Task: estimate the r²SCAN+rVV10//rev-vdW-DF2 result for CH₃CH(CH₃)CH₂C(CH₃)CH₃* → CH₃CH(CH₃)CHC(CH₃)CH₃* + H* on Ru(0001) (remark: not checked against measurements).
Answer: reaction energy (each species adsorbed separately) -0.66 eV

Task: estimate the optB88-vdW//rev-vdW-DF2 result for the dissociation step *HCOOH → *HCO + *OH on the (111) facet of Mo (remark: not checked against measurements).
Answer: reaction energy (each species adsorbed separately) -0.74 eV

Task: estimate the RPBE//rev-vdW-DF2 result for the reaction Mo(NH2)Br4* → Mo(NH2)Br3* + Br* on Mo/N-terminated β-Mo2N(001) (remark: this method puts whole depositions too far uphill).
Answer: reaction energy (each species adsorbed separately) -0.66 eV

Task: estimate the r²SCAN+rVV10//rev-vdW-DF2 result for the reaction CH3C(C)CH* → CH3CC* + CH* on Al/Ni-terminated NiAl(110) (remark: not checked against measurements).
Answer: reaction energy (each species adsorbed separately) 0.08 eV

Task: estimate the r²SCAN+rVV10//rev-vdW-DF2 result for the surface reaction cyclo[CH₂CH₂CH₂CH₂CH₂](ads) → cyclo[CH₂CH₂CH₂CH₂CH](ads) + H(ads) on Al₃Sc(111) with mixed Al/Sc termination (remark: not checked against measurements).
Answer: reaction energy (each species adsorbed separately) 0.07 eV

Q: What does RPBE//rev-vdW-DF2 give for the surface reaction CH₃N(CH₃)CHO(ads) + O(ads) → CH₃N(CH₃)CO(ads) + OH(ads) on Cu(111) (remark: not checked against measurements)?
A: The reaction energy (each species adsorbed separately) is -0.05 eV.

Task: estimate the RPBE//r²SCAN+rVV10 result for the etch step (*O)SnF3 + HF(g) + H2O(g) → *OH + H2O(g) + SnF4(g) (HF breaking the last Sn-O back bond, with H2O as the proton's relay; once the site has reacted with 2 HF; Sn in place of the reacting Si atom; the site also has a dative bond to *OH) on OH-terminated SiO₂(101) (α-cristobalite, single silanols, 4.9 OH nm⁻²) (periodic slab with a lateral area of 1.63 nm²) (remark: not checked against measurements; other bonds change too).
Answer: reaction energy (from the separated reactants to the separated products) -0.06 eV and reaction energy (from the separated reactants to the adsorbed products, before desorption) -0.36 eV

Task: estimate the RPBE//rev-vdW-DF2 result for IrH(PF₃)₄* → Ir(PF₃)₄* + H* on Ir(111) (remark: this method puts whole depositions too far uphill).
Answer: reaction energy (each species adsorbed separately) 0.64 eV

Task: estimate the HSE06-D3(BJ)//r²SCAN+rVV10 result for the reaction Ru(tmm)(CO)3 → Ru(tmm)(CO)2* + CO (Ru(tmm)(CO)3 = tricarbonyl(trimethylenemethane)ruthenium) on (0001) surface of β-Si₃N₄ with 6.0 OH and 6.0 NH groups per square nanometre (lateral cell area: 1.50 nm²) (remark: not checked against measurements; the slab has a lower form).
Answer: reaction energy (from the separated reactants to the adsorbed products) 0.56 eV, reaction energy (from the separated reactants to the separated products) 0.79 eV and desorption energy of the gaseous product 0.23 eV

Q: What does RPBE//rev-vdW-DF2 give for the reaction Rh(EtCp)(cod)* + H* → Rh(cod)* + EtCpH* on Rh(111) (EtCpH: 1-ethylcyclopentadiene, cod: 1,5-cyclooctadiene) (remark: this method puts whole depositions too far uphill)?
A: The reaction energy (each species adsorbed separately) is -0.87 eV.

Task: estimate the rev-vdW-DF2//r²SCAN+rVV10 result for the reaction CH3* + H* → CH4(g) (recombinative desorption) at the two atoms of the upper terrace's last dimer (Si-CH3 and Ge-H) on otherwise clean Si(001)-2×1 with rebonded SB steps (4.73 nm² cell) (remark: not checked against measurements; a structure isn't fully relaxed; other bonds change too; the steps were kept buckled, though a level form with spins is lower in some methods).
Answer: reaction energy (to the separated products) 1.05 eV

Q: What does r²SCAN+rVV10//rev-vdW-DF2 give for the decomposition of surface-bound CHCHCHCC to surface-bound CHCHCH and C2 on aluminum-terminated RuAl(100) (remark: not checked against measurements)?
A: The reaction energy (each species adsorbed separately) is 0.18 eV.

Task: estimate the rev-vdW-DF2 result for CO₂(ads) → CO(ads) + O(ads) on Al-terminated θ-phase CuAl₂(001) (remark: not checked against measurements).
Answer: reaction energy (each species adsorbed separately) -0.73 eV

Task: estimate the rev-vdW-DF2//r²SCAN+rVV10 result for the reaction MoCl5 → MoCl4* + Cl* at a full inhibitor layer of acetylacetone (enol) (bound by Hacac → C5H7O2* + H*; 2.6 per nm²), less one molecule per cell, on clean C54-TiSi₂(001) surface (lateral cell area: 1.57 nm²) (remark: not checked against measurements; other bonds change too; the inhibitors move aside, over an unknown barrier; the slab has a lower form).
Answer: reaction energy (from the separated reactants to the adsorbed products) -5.71 eV

Task: estimate the RPBE//rev-vdW-DF2 result for the dissociation of adsorbed Mo(CO)₄ into adsorbed Mo(CO)₃ and CO on the Si-terminated (112) surface of tetragonal MoSi₂ (remark: this method puts whole depositions too far uphill).
Answer: reaction energy (each species adsorbed separately) -0.50 eV

Q: What does optB88-vdW//rev-vdW-DF2 give for the reaction C₂H₅(a) → C₂H₄(a) + H(a) on IrSi(011), Si termination, b < a < c axis convention (remark: not checked against measurements)?
A: The reaction energy (each species adsorbed separately) is 0.60 eV.

Q: What does rev-vdW-DF2//r²SCAN+rVV10 give for the reaction O-H* + O-SiH2(NEt2)* → (O)2SiH2* + HNEt2 (later ligand exchange; following O-H* + SiH2(NEt2)2 → O-SiH2(NEt2)* + HNEt2; the grafted Si is bonded to one O of the surface) on hydroxylated (0001) surface of α-Al₂O₃ with a bridging OH density of 15.3 nm⁻² (1.37 nm² slab cell) (remark: not checked against measurements)?
A: The reaction energy (to the separated products, at the best site found) is 0.47 eV and the reaction energy (to the adsorbed products, before desorption) is 0.41 eV.

Task: estimate the ωB97M-V//r²SCAN+rVV10 with a CCSD(T) cluster correction result for the reaction SiH2CH3* → SiH* + CH4(g) (elimination from an adsorbed fragment; the group's CH3 leaves with one of its own H atoms) at the two atoms of one dimer (Si-SiH2CH3 and Si-H) on otherwise H-terminated Si(001)-(2×1) (2.36 nm² slab cell) (remark: not checked against measurements).
Answer: reaction energy (to the separated products) 1.88 eV, reaction energy (to the adsorbed products, before desorption) 1.74 eV and desorption energy of the gaseous product 0.14 eV

Q: What does RPBE//rev-vdW-DF2 give for HCOO* → HCO* + O* on Co(0001) (remark: not checked against measurements)?
A: The reaction energy (each species adsorbed separately) is 0.51 eV.

Task: estimate the optB88-vdW//rev-vdW-DF2 result for the reaction W(OH)* + H* → W* + H2O* on Si-terminated tetragonal WSi2(112) (remark: this method puts whole depositions too far uphill).
Answer: reaction energy (each species adsorbed separately) 2.19 eV